When iron phosphate (C222₁) is calculated with r2SCAN, the mean discharge potential against lithium with a lower cut-off of 1.5 V is 2.68 V, the specific capacity for lithium down to 1.5 V is 533 mAh/g, the volumetric change when discharged against lithium to a 1.5 V cut-off is -5 % and the maximum relative contribution of iron reduction to the capacity is 100 %.